Calculated properties

| formula | space group | case | theory | substitution energy [eV] |
|---|---|---|---|---|
| copper(III) fluoride | Im3̄, cubic | Cd_Cu, on 1 of 8 sublattice sites | r²SCAN | -1.04 |